[DFT (PBEsol)] Ga5AlN6 (C222, No. 21), neutral gallium monovacancy (site 1 of 3), pure-element reservoirs, 24-atom supercell (remark: doubtful: the cell, or its vacuum, may be too small for this result): E_f = 6.78 eV
[HSE06 hybrid DFT] dinickel silicide (P4/nmm, No. 129): density of states within about 0.2 eV of the Fermi energy = 0.124 states/eV per atom
[r2SCAN meta-GGA] CuNiO2 (C2/m) (remark: doubtful): minimum atomic pair distance r_min = 1.965 Å
[HSE06 hybrid DFT] InNbO4 (P2/c), Lu substituting for Nb, 12.5% Lu: a-axis lattice constant = 4.852 Å, b = 5.835 Å, cell parameter along the c axis = 5.201 Å, average nearest-neighbor distance at the 6-coordinate dopant site = 2.177 Å, volume change per atom = 2.171 %
[HSE06 hybrid DFT] AgCu2 (I4/mmm), neutral Ag-on-Cu antisite, 27-atom cell, Cu-rich (remark: doubtful: it includes the strain energy of another functional's geometry): E_f = 0.08 eV
[optB88-vdW] MgFeAlO4 (Imma, No. 74) (remark: not the ground state): net magnetization = 0.71 μ_B/atom; vs experiment: MgFeAlO4 (spinel, Fd-3m): saturation moment per atom 0.043 μB
[DFT-LDA] TaV3Ga2C2 (P3m1, No. 156), iron substitutional on vanadium (site 1 of 3), 16.7% Fe doping: density of states within about 0.4 eV of the Fermi energy = 0.569 states/eV per atom, spin polarization around the Fermi energy = -11.81 %, largest atomic spin magnetic moment = 1.482 μB
[AM05] Ag6SiSO8 (I4_1/amd, No. 141), selenium substitutional on silver (5-fold site), 1 in every 12 substituted (remark: doubtful: it includes the strain energy of another functional's geometry): substitutional energy = 0.42 eV
[HSE06 hybrid DFT] Sr2Au3AgAl4 (C222, No. 21), zinc substitutional on aluminum (site 3 of 3), 1 in every 12 substituted: substitutional energy = 0.28 eV
[HSE06 hybrid DFT] Cs2PbCl2At2 (I4/mmm), (100) surface, 11.3 Å film: ionization potential (IP) = 5.69 eV
[r2SCAN meta-GGA] LaYAsSb (R3m, No. 160), neutral yttrium on the lanthanum site, simulation box of 28 atoms: density of states within about 0.4 eV of the Fermi energy = 0.115 states/eV per atom
[r2SCAN meta-GGA] BaYCuS3 (Cmcm): a-axis lattice constant = 4.012 Å, b = 13.52 Å, cell parameter along the c axis = 10.24 Å
[WC] MnAl4(110) (I4/m, No. 87), film thickness 8.8 Å: density of states within about 0.2 eV of the Fermi energy = 0.531 states/eV per atom, spin polarization around the Fermi energy = 7.34 %, largest atomic spin magnetic moment = 1.942 μB
[HISS] alpha-gallium(III) oxide(11-20) (R-3c, No. 167), film thickness 7.5 Å: ionization potential (IP) = 8.88 eV
[r2SCAN meta-GGA] Ru2CuAl3(100) (P4/nmm, No. 129), film thickness 4.2 Å: mean nearest-neighbour distance = 2.489 Å, extent of the slab's atomic coordinates along the surface normal = 2.622 Å, minimum atomic pair distance r_min = 2.442 Å
[r2SCAN meta-GGA] rhombohedral boron nitride, neutral boron on the nitrogen site, 64-atom supercell, B-rich conditions (remark: doubtful: it includes the strain energy of another functional's geometry): E_f = 4.63 eV